Computed values

Within optB88-vdW//rev-vdW-DF2, detachment of CH₂CCH₂ from surface-bound Ir(CH₂CCH₂), with both CH₂CCH₂ and Ir staying adsorbed, on Ir(211) (remark: the same calculation in rev-vdW-DF2 missed its lab check) is found to have an E_a from the adsorbed reactant of 0.84 eV.

the reaction SiH3SiH2* → SiH3* + SiH2* on Mo(111) was studied in rev-vdW-DF2 (remark: this method missed its lab check), where its E_a from the adsorbed reactant equals 0.16 eV.

the surface reaction SiBrCl₃(ads) → SiBrCl₂(ads) + Cl(ads) on C49-TiSi₂(021) with Si termination (lattice parameters a < c < b) was studied in RPBE//rev-vdW-DF2 (remark: the reactant is unbound in this method, so this means little), where its E_a from the adsorbed reactant equals 0.98 eV.

bond scission in cyclo[C(C(C)(CH₃))CCC(CH₂)CHCH]* that forms cyclo[C(C(C)(CH₃))CCC(CH)CHCH]* and an adatom of H on Ru(0001) was studied in RPBE//rev-vdW-DF2, where its E_a from the adsorbed reactant equals 0.89 eV.

the reaction TiCpCl3* → TiCl3* + (Cp)* on Si-terminated TiSi(210) (axes b < c < a) was studied in optB88-vdW//rev-vdW-DF2 (remark: the same calculation in rev-vdW-DF2 missed its lab check; DFT didn't follow the whole path), where its E_a from the adsorbed reactant equals 0.79 eV and its E_a,app (from the gas-phase reactant) equals -1.37 eV.

the elementary step acac* → CH₃C(O)CHC(CH₂)O* + H* on the (211) surface of rhodium (acac: acetylacetonate) was studied in RPBE//rev-vdW-DF2, where its E_a from the adsorbed reactant equals 0.82 eV.

Within optB88-vdW//rev-vdW-DF2, the H-elimination step cyclo[C(CH₂)CCHCHCH]* → cyclo[C(CH)CCHCHCH]* + H* on an Al₃Sc(111) slab with Al/Sc termination (remark: the same calculation in rev-vdW-DF2 missed its lab check) is found to have an E_a from the adsorbed reactant of 1.06 eV.

CH₂CO* dissociation to CH₂C* + O* at the (110) surface of tungsten was studied in rev-vdW-DF2 (remark: this method missed its lab check), where its E_a from the adsorbed reactant equals 0.35 eV and its E_a,app (from the gas-phase reactant) equals -2.64 eV.

Within rev-vdW-DF2, the elementary step TiBr₃* → TiBr₂* + Br* at the N/Ti-terminated (100) surface of TiN (remark: this method missed its lab check) is found to have an E_a from the adsorbed reactant of 0.73 eV.

*NH₂ → *NH + *H on NiSi₂(111) (Si-terminated) was studied in optB88-vdW//rev-vdW-DF2 (remark: the same calculation in rev-vdW-DF2 missed its lab check), where its E_a from the adsorbed reactant equals 1.64 eV.

bond cleavage in Mo(NH₃)Br* yielding Mo(NH₃)* and Br* on the Mo/N-terminated (001) facet of β-phase Mo₂N was studied in RPBE//rev-vdW-DF2 (remark: the top lies below the separated reactants or products), where its E_a from the adsorbed reactant equals 0.17 eV.

Within RPBE//rev-vdW-DF2, cyclo[CH(SiH₃)CHCHCHCH](ad) → C5H5(ad) + SiH₃(ad) on MoSi₂(112) (tetragonal, Si-terminated, C5H5 = cyclopentadienyl) (remark: a much lower path may exist) is found to have an E_a from the adsorbed reactant of 1.35 eV and an E_a,app (from the gas-phase reactant) of 0.74 eV.